Within DD-PBE0 on HSE06 geometries, Si replacing Hf adjacent to a missing O atom (Si_Hf–v_O) in monoclinic HfO2 (charge +1, spin 1/2, on the O site with 3 Hf at a mean 2.08 Å, about C1 symmetry, nucleus: O with 3 Hf at 2.04 to 2.11 Å, 3.53 Å from the atom with the most spin) (remark: this charge is never the stable one) is found to have an isotropic ¹⁷O hyperfine coupling a of -13.6 MHz, an axial ¹⁷O hyperfine coupling b (A∥ = a + 2b) of -3.96 MHz, a quadrupole coupling eQVzz/h of ¹⁷O of 0.72 MHz and a net spin on the atom (in its Voronoi cell) of 0.056 electrons.